Simulation summary

With r²SCAN, we obtain for monoclinic Ba$_7$SrSi$_{16}$ (space group Pm, monoclinic) an average volume per atom of 29.0 Å³/atom.

With PET-OMat-S (machine-learned potential), we obtain for ScPdCu2Ni2 (space group Imm2) an average volume per atom of 13.3 Å³/atom.

With PBEsol, we obtain for orthorhombic CdZn$_3$SeTe$_3$ (space group Amm2, orthorhombic) (+0.5% equibiaxial strain in (010)) an average volume per atom of 28.1 Å³/atom.

Calculations on MgHg4SeTe4 (space group Imm2) with LC-ωPBE yield an average volume per atom of 31.8 Å³/atom.

With r²SCAN, we obtain for orthorhombic BeZn$_3$Se$_2$Te$_2$ (space group Pmm2, orthorhombic) (at 3 gigapascals) an average volume per atom of 23.0 Å³/atom.

Calculations on Tl6Si5 (space group R-3c) with HSE06 yield an average volume per atom of 25.5 Å³/atom.

With MACE-MPA-0 (machine-learned potential), we obtain for orthorhombic Pt$_2$PdAl (space group Fmmm, orthorhombic) an average volume per atom of 15.1 Å³/atom.

Calculations on HfTaC2 (space group R-3m) with PBEsol yield an average volume per atom of 11.5 Å³/atom.